First-principles data

titanium molybdenum vanadium nitride (TiMoVN3) (Imm2), at 6 GPa / GGA-PBEsol / cell volume per atom 9.1 A^3/atom
manganese iron nickel phosphide (MnFeNi2P2) (Pmn2_1) / GGA-PBEsol / density of states within about 0.4 eV of the Fermi energy 0.682 states/eV per atom / spin polarization near the Fermi level -48.19 % / maximum site-projected spin moment 1.798 μ_B
Ge3N16Si6Zr3 (P1) / r²SCAN / cell volume per atom 12.4 A^3/atom
gallium niobium carbide (GaNbC2) (P6_3mc), on the lattice of GaVC2 / GGA-PBE / calculated electronic band gap 0.00 eV
cadmium mercury zinc sulfide (Cd2HgZnS4) (P3m1), +1.6% biaxial strain in the (0001) plane / Stillinger-Weber (force field) / cell volume per atom 24.0 A^3/atom
C2ClSc3 (P-3m1) / PET-OMAD-S (machine-learned potential) / elastic constant C44 56.75 GPa
TaAl (P4/mmm) / GGA-PBEsol / elastic constant C44 115.0 GPa
yttrium gallium aluminum nitride (YGa2AlN4) (P-42m) / PET-MAD-S 1.6 (machine-learned potential) / elastic constant C44 93.65 GPa
Ti2CN (P4/mmm), at 8 GPa / DFT-LDA / density of states within about 0.2 eV of the Fermi energy 0.301 states/eV per atom / avg. Fermi velocity v_F 6.161 10⁵ m/s
RbNi2As2 (I4/mmm) / GGA-PBE / density of states within about 0.2 eV of the Fermi energy 0.570 states/eV per atom
HfSSe (P3m1) / PBE+D3(BJ) / cell volume per atom 22.9 A^3/atom
Cd4S3Se (P3m1) / PBE+D3(BJ) / cell volume per atom 25.6 A^3/atom
boron nitride (BN), nanosheet, -1% biaxial strain in its plane / PET-OMat-S (machine-learned potential) (remark: without LO-TO splitting) / highest optical phonon frequency at Γ 1393 1/cm
GeSi7 (P-43m), -2.4% biaxial strain in the (001) plane / HSE06@PBE / calculated electronic band gap 0.74 eV
lead titanium zirconium oxide (Pb2TiZrO6) (P4/mcc) / GGA-PBEsol / mass density 8.296 g/cm^3 / average nearest-neighbor distance 2.117 angstrom / cell parameter a 5.637 angstrom / unit-cell edge length c 8.182 angstrom / average of the 12 shortest interatomic distances from the Pb site 2.851 angstrom
intermetallic MnFeCo3Ni3 (Pmm2) / vdW-DF / calculated electronic band gap 0.00 eV
potassium copper zirconium sulfide (KCuZrS3) (Cmcm), +2% biaxial strain in the (100) plane, other dimensions held / GGA-PBE / energy relative to the unstrained structure 5.155 meV/atom / mean in-plane stress σ_∥ (positive = tensile) 1.905 GPa
Li2Si (R-3m), -2% uniaxial strain along [0001] / GGA-PBE / cell volume per atom 16.8 A^3/atom
AsP, sheet / GGA-PBE (remark: doubtful: it includes the strain energy of another functional's geometry) / formation energy 0.06 eV/atom
GeHf2O6 (C222), at 2 GPa / GLLB-SC / calculated electronic band gap 8.54 eV
As4CdSY4 (R3m) / PET-OMat-S (machine-learned potential) / bulk elastic modulus 45 GPa
tantalum vanadium molybdenum sulfide (Ta2VMoS8) (Pmm2) / DFT-LDA / cell volume per atom 17.3 A^3/atom
intermetallic Ti3Mo3Cu7 (R3m) / PET-OMat-S (machine-learned potential) (remark: without LO-TO splitting) / highest optical phonon frequency at Γ 341 1/cm
W2MoS6 (Cm), +2.4% biaxial strain in the (001) plane / PBE+D3(BJ) (remark: doubtful) / average electron effective mass 0.66 mₑ